compound; symmetry; system; theory; remark; result; expt.
CuTl5; P4/mmm; -; PBEsol; -; lowest zone-center optical phonon frequency (negative if imaginary) 14.54 cm⁻¹; -
CuCdAlO3; Cm; -; SevenNet-l3i5 (machine-learned potential); -; lowest zone-center optical phonon frequency (negative if imaginary) 25.50 cm⁻¹; -
triclinic C34H42N6NiS4; No. 2; at 2 GPa; r2SCAN+D3(BJ); -; lowest zone-center optical phonon frequency (negative if imaginary) 34.83 cm⁻¹; -
tetragonal Co2PdGeSi2; No. 123; -; MACE-MPA-0 (machine-learned potential); doubtful: it relaxed to a cell whose proportions differ from the given one's by over 8%; lowest zone-center optical phonon frequency (negative if imaginary) -70.35 cm⁻¹; -
hexagonal Zr6PdSe2; No. 189; -; HSE06; -; lowest zone-center optical phonon frequency (negative if imaginary) 97.97 cm⁻¹; -
orthorhombic TiAu3; No. 59; -; MACE-MPA-0 (machine-learned potential); -; lowest zone-center optical phonon frequency (negative if imaginary) 59.01 cm⁻¹; -
tetragonal silicon(IV) oxide; No. 141; -; PBEsol; -; "lowest zone-center optical phonon frequency (negative if imaginary) -29.05 cm⁻¹; mean clamped-ion dielectric constant 1.890; directionally averaged long-wavelength refractive index 1.375; optical birefringence (extraordinary minus ordinary) -0.003"; "SiO2 (amorphous, fused quartz): refractive index = 1.46 (visible); SiO2 (phase not stated): electronic permittivity = 2.3 (from n squared); SiO2 (quartz, P3121): size of the birefringence = 0.009 (approximate value)"
trigonal CoTeBr; No. 156; -; rev-vdW-DF2; -; lowest zone-center optical phonon frequency (negative if imaginary) 107.2 cm⁻¹; -